DFT results

Q: What does CAM-B3LYP give for Y3BiC6N12 in #146 (remark: doubtful: it includes the strain energy of another functional's geometry)?
A: The energy of mixing from Y2C3N6 and Bi2C3N6 in the R-3c structure is -0.262 meV/atom.